Task: estimate the r²SCAN+rVV10 result for the Hf-Mo compound Hf₃Mo (Fm3̄m, No. 225).
Answer: calculated VBM–CBM gap 0.00 eV

Task: estimate the r²SCAN+rVV10 result for TiCl₂F₂ (I4/mmm, No. 139).
Answer: calculated VBM–CBM gap 1.52 eV

Task: estimate the DFT-r2SCAN result for the Ni-Ga-Sn compound Ni₄Ga₅Sn (P3m1, No. 156).
Answer: calculated VBM–CBM gap 0.00 eV

Q: What does DFT-PBE give for the Y-Hf-W-Re compound Y₂Hf₄W₉Re₃ (P3̄m1, No. 164)?
A: The calculated VBM–CBM gap is 0.00 eV.

Task: estimate the DD-r²SCANH result for lithium metasilicate (Cmc2₁, No. 36).
Answer: calculated VBM–CBM gap 9.62 eV

Q: What does HSE06+D3 give for ScAlAs2 (P3m1)?
A: The calculated VBM–CBM gap is 0.91 eV.

Task: estimate the DD-r²SCANH with spin-orbit coupling result for As2O5 (C2/c).
Answer: calculated VBM–CBM gap 5.31 eV

Q: What does DFT-HSE06 give for the zinc beryllium telluride Zn₂BeTe₃ (Imm2, No. 44)?
A: The calculated VBM–CBM gap is 2.78 eV.

Q: What does HSE06+D3 give for TlPbOBr (P4/nmm)?
A: The calculated VBM–CBM gap is 1.26 eV.

Q: What does GW (G0W0@r²SCAN) give for Sr₂TeCl₂ (P3̄m1, No. 164)?
A: The calculated VBM–CBM gap is 5.02 eV.

Task: estimate the DFT-HSE06 result for SnF4 (I4/mmm).
Answer: calculated VBM–CBM gap 5.42 eV

Q: What does HSE06+D3 give for the beryllium aluminum telluride BeAl₂Te₄ (I4̄2m, No. 121)?
A: The calculated VBM–CBM gap is 2.23 eV.

Q: What does DFT-r2SCAN give for SrCaZnF6 (Cmcm)?
A: The calculated VBM–CBM gap is 4.85 eV.

Task: estimate the DFT-r2SCAN result for NaBi2Te4 (R-3m).
Answer: calculated VBM–CBM gap 0.00 eV

Task: estimate the DFT-r2SCAN result for the lanthanum cobalt germanide LaCoGe (Pnma, No. 62).
Answer: calculated VBM–CBM gap 0.00 eV

Q: What does DD-r²SCANH with spin-orbit coupling give for Ba(OH)Br (Pnma)?
A: The calculated VBM–CBM gap is 7.26 eV.